compound  space group  theory  remark  mixing energy relative to GeSiO4 and SnSiO4 in the C2221 structure [meV/atom]
SnGeSi2O8  C2  TPSS  doubtful: it includes the strain energy of another functional's geometry  1.225